[r2SCAN] Ir3ReU2 [P63/mmc]: shear modulus = 73 GPa, Young's modulus = 198 GPa
[r2SCAN] sodium manganese(III) oxide (NaMnO2) [C2/c]: shear modulus = 46 GPa, Young's modulus = 122 GPa
[r2SCAN+U] Mg2NiO5Zn2 [R-3m]: shear modulus = 96 GPa, Young's modulus = 246 GPa
[r2SCAN+U] Ca4FeMg3O24Si8 [P1]: shear modulus = 68 GPa, Young's modulus = 170 GPa
[r2SCAN] La4Mn3CuSi4B12 [C222]: shear modulus = 101 GPa, Young's modulus = 239 GPa
[r2SCAN] As2Ca2Cl2MgZn [P3m1]: shear modulus = 13 GPa, Young's modulus = 33 GPa
[r2SCAN] ThZr5Ni2 [Amm2]: shear modulus = 30 GPa, Young's modulus = 83 GPa
[r2SCAN] Zr2Co2NiCuIn2 [P-4m2]: shear modulus = 73 GPa, Young's modulus = 187 GPa
[r2SCAN] chromium gallium carbide (Cr2GaC) [P63/mmc]: shear modulus = 95 GPa, Young's modulus = 234 GPa
[PBEsol] N4Ti3V [Pm-3m]: shear modulus = 200 GPa, Young's modulus = 491 GPa
[PBEsol] CoMoN2 [P63/mmc]: shear modulus = 186 GPa, Young's modulus = 474 GPa
[r2SCAN] paramontroseite VO2 [Pnma]: shear modulus = 60 GPa, Young's modulus = 147 GPa
[r2SCAN] LiFeAlH6 [R3]: shear modulus = 35 GPa, Young's modulus = 85 GPa
[r2SCAN] Fe5Sn [P-3m1]: shear modulus = 56 GPa, Young's modulus = 149 GPa
[r2SCAN] Be18Ni2ScSi4Ti [I4/mcm]: shear modulus = 120 GPa, Young's modulus = 277 GPa
[r2SCAN] Be17Mo2 [P63/mmc]: shear modulus = 163 GPa, Young's modulus = 359 GPa